First-principles data

At the AM05 level, tetragonal ScRhAu₂ [P4/mmm] (-3% uniaxial strain along [110]) shows a mean atomic volume of 16 Å³ per atom.
According to GGA-PBEsol, MoPt2 [Immm] (-0.8% biaxial strain in the (100) plane) has a density of electronic states g(E) within roughly 0.2 eV on either side of the Fermi level of 0.606 states/eV per atom, a mean magnitude of the group velocity on the Fermi surface of 5.352 10⁵ m/s, an E_strained − E_unstrained of 3.494 meV atom⁻¹ and a mean in-plane stress (negative in compression) of -4.806 GPa.